Computed values

Crystal; Symmetry; System; Method; Remark; Result
CaAl2SnO6; R32; at 10 GPa; rigid-ion Morse (force field); -; volume per atom 9.6 Å³/atom
TaAs; P63/mmc; -; DFT-PBE; doubtful; average v_F 3.907 10⁵ m/s
trigonal ordered In0.5Al0.5P; P3m1; -; DFT-PBEsol; -; bulk elastic modulus 76 GPa
rhombohedral ordered Ta1.5Nb1.5Ge; R32; +1.5% strain applied along the [0001] axis; PET-OMAD-S (machine-learned potential); -; "strain energy per atom 1.822 meV per atom; σ (uniaxial, tension positive) 2.320 GPa"
GeSi3O8; C2; -2.4% biaxial strain in the (100) plane; DFT-PBEsol; -; "longest center-to-vertex distance in the Ge coordination polyhedron 1.743 Å; out-of-plane strain normal to (100) 0.140 %"
monoclinic YScSi2O7; C2; (001)-plane biaxial strain: +1.5%; PET-OMat-S (machine-learned potential); -; volume per atom 12.7 Å³/atom
Si4GeSn3; Cm; -3% biaxial strain in the (001) plane; DFT (r2SCAN); -; "length of lattice vector a 13.52 Å; cell length b 4.014 Å; unit cell dimension c 7.346 Å; ρ 4.559 g/cm³; mean nearest-neighbour distance 2.460 Å; min. Sn–1NN distance 2.533 Å"
monoclinic HfGeO4 (hafnium germanate); C2/m; constrained to the HfTiO4 lattice; DFT (r2SCAN); -; "wavenumber of the lowest-lying optical phonon at the Brillouin zone centre (negative if imaginary) 64.16 cm^-1; mean clamped-ion dielectric constant 3.604; long-wavelength index of refraction (isotropic average) 1.899"
trigonal AuCu2; P-3m1; -; EAM (force field); -; volume per atom 13.2 Å³/atom
hexagonal CuCo; P-6m2; -; DFT-PBE; -; volume per atom 11.5 Å³/atom
VSnSe4; -; isolated sheet; PW91; -; computed band gap 0.00 eV
tetragonal Pb2SnTiO6; P4/mmm; -; DFT-PBEsol; -; "ρ 8.786 g/cm³; mean nearest-neighbour distance 2.130 Å; length of lattice vector a 4.009 Å; unit cell dimension c 7.962 Å; average Sn-site bond length (6 nearest neighbors) 2.025 Å"